DFT results

cubic zinc polonide in F$\bar{4}$3m was studied in PET-MAD-S 1.6 (machine-learned potential), where its bulk elastic modulus equals 42 GPa. cubic BaIn$_{3}$ in Pm$\bar{3}$m was studied in LDA, where its bulk elastic modulus equals 41 GPa.